Simulation summary

[r²SCAN] ZrSSe, 2D sheet, biaxially strained in plane by -1.5% (remark: doubtful): electron affinity χ = 5.15 eV
[PBEsol] pyrochlore Re2Cd2O7: formation energy = -1.40 eV per atom
[r²SCAN] antiperovskite CdCNi3 (remark: without LO-TO splitting): top zone-centre optical mode = 531 1/cm
[WC] InGaSb2 [P3m1], +2% biaxial strain in the (0001) plane (remark: without LO-TO splitting): top zone-centre optical mode = 198 1/cm
[PBEsol] TaSb2VO10 [Amm2], +0.75% biaxial strain in the (010) plane: longest Sb–neighbour distance in the first coordination sphere = 2.012 angstrom, relative change in the (010) interplanar spacing = -0.189 %
[SevenNet-l3i5 (machine-learned potential)] ZnSiN2 [R-3m, No. 166], (0001) plane strained biaxially by -3%, remaining dimensions unchanged: strain energy = 40.70 meV per atom, direction-averaged in-plane stress σip (positive for tension) = -26.42 GPa
[rVV10] GeScSbTe4 [R3m, No. 160]: formation energy = -0.28 eV per atom
[LDA] B20 AlPt: density of states within about 0.2 eV of the Fermi energy = 0.208 states/eV per atom